Calculations on a W substitutional on Na (6-fold site) in Au1 Na2 Sn3 [P6_3/mmc] (1 out of 8) with DFT-LDA (remark: doubtful) yield a M_tot per cell of 0.462 μB and a largest atomic spin magnetic moment of 0.335 μB.